Computed values

r²SCAN gives hexagonal HfB2 (ε_[1-100] = +1%, uniaxial) (remark: without LO-TO splitting) a highest-frequency Γ mode without LO–TO splitting of 811 1/cm. optPBE-vdW predicts that Ag2 F5 Sc1 [No. 71] has a calculated minimum vertical band gap of 1.754 eV. LDA gives Hg3 S2 Te2 Zn1 [No. 38] a Debye temperature derived from elastic moduli of 157.9 K. PET-MAD-S 1.6 (machine-learned potential) predicts that N4 Nb1 Ru1 W2 [No. 156] has an elastic stiffness coefficient c44 of 133.7 GPa, a Voigt-Reuss-Hill Poisson ratio ν_VRH of 0.305, a longitudinal wave velocity of the polycrystalline aggregate of 5.889 km s⁻¹, a polycrystalline transverse sound velocity of 3.120 km s⁻¹ and a Debye temperature derived from elastic moduli of 478.1 K. PBEsol+D3 gives Al4 As1 P2 Sb1 [No. 156] an atomic volume of 22.8 Å^3/atom. r²SCAN gives Mo1 W3 [No. 25] (remark: doubtful) an average DOS within approximately ±0.2 eV of the Fermi level of 0.324 states/eV per atom. PET-OMat-S+D3(BJ) (machine-learned potential) predicts that wolframite-type MgWO4 [P2/c] (+2.25% shear strain between [100] and [010]) has an energy difference ΔE with respect to the unstrained lattice of 1.141 meV per atom and a shear stress τ of 1.448 GPa. r²SCAN predicts that Hf1 O8 Si1 Zr2 [No. 121] (pressurized to 20 GPa) has an atomic volume of 9.9 Å^3/atom. PBEsol gives Pb2 S2 Se1 Sn1 [No. 156] an elastic stiffness coefficient c44 of 50.98 GPa, a Voigt-Reuss-Hill Poisson ratio ν_VRH of 0.265, a longitudinal wave velocity of the polycrystalline aggregate of 3.744 km s⁻¹, a polycrystalline transverse sound velocity of 2.117 km s⁻¹ and a Debye temperature derived from elastic moduli of 237.1 K. PBE0 gives Ga1 Li1 Se2 [No. 115] a calculated Eg of 3.03 eV. In experiments on Ga1 Li1 Se2 (Pna21), the band gap is 3.34 eV (single crystal, 298 K). SevenNet-0 (machine-learned potential) gives Ta6O [C2/m] (+1.2% biaxial strain in the (001) plane) a lowest zone-centre optic mode frequency (negative when imaginary) of 38.87 1/cm. r²SCAN gives N4 Ti1 W3 [No. 6] (remark: doubtful) a ρ(300 K) of 108.7 micro-ohm cm. PBEsol predicts that As2 Ba3 Br3 P1 Sr3 [No. 8] (under biaxial strain of +2.4% in the (010) plane) has an atomic volume of 35.2 Å^3/atom. PBEsol gives Mg1 Se2 Zn1 [No. 122] an orientationally averaged refractive index in the long-wavelength limit of 2.428. r2SCAN+D3(BJ)-ATM predicts that Al1 O1 [No. 71] has a total (electronic + ionic) dielectric constant of 8.8. PET-OMat-S (machine-learned potential) gives Au4 Mn1 [No. 87] (same cell size and shape as TiAu4) (remark: without LO-TO splitting) a highest-frequency Γ mode without LO–TO splitting of 152 1/cm. HSE06 gives Cd3 Hg2 Mg1 Se2 Te4 [No. 1] a frequency of the highest optical mode at Γ in the computed cell of 259.1 1/cm and a ΔH_mix relative to Cd2HgSeTe2 (Cm) and Mg2HgSeTe2 (Cm) of -2.263 meV per atom. MACE-MPA-0 (machine-learned potential) gives Au2 La4 O1 [No. 139] an atomic volume of 27.2 Å^3/atom. r2SCANh predicts that Cd1 Cs1 F6 Sc1 [No. 149] has a calculated minimum vertical band gap of 7.026 eV. PBEsol predicts that Al2 In1 N3 [No. 164] (ε_[1-100] = +3%, uniaxial) (remark: doubtful) has a c-axis lattice thermal conductivity at 300 K of 9.302 W/(m K). MACE-MPA-0 (machine-learned potential) predicts that C2 Y1 Zr1 [No. 123] has a bulk modulus of 164 GPa. HSE06 predicts that Ag1 B1 S2 [No. 12] (same cell size and shape as AgBSe2) has a calculated Eg of 0.00 eV. PBEsol predicts that Ca1 Te1 [No. 194] (ε_[1-100] = +1%, uniaxial) (remark: without LO-TO splitting) has a highest-frequency Γ mode without LO–TO splitting of 250 1/cm. MS0 gives As1 B3 P1 Sb1 [No. 44] an electron band mass of 0.35 m_0.